DFT results

Crystal & System & Functional & Remark & Shortest bond from adsorbate Cu to surface Cu [Å] & Shortest bond from adsorbate Cu to surface Al [Å] & Shortest bond from adsorbate O to surface Al [Å] & Shortest bond from adsorbate C to surface Cu [Å] & Shortest bond from adsorbate C to surface Al [Å] & Longest Cu-C bond length within the adsorbate [Å] \\
\hline
Cu(CF3C(O)CC(CF3)O)(vtms) adsorbed on Al/Cu-terminated θ-CuAl2(101) & vtms: vinyltrimethylsilane, SiC5H12 & rev-vdW-DF2 & a bond is so stretched that an adsorbate may be little more than its pieces & 2.39 & 2.68 & 1.82 & 2.16 & 2.21 & 2.24 \\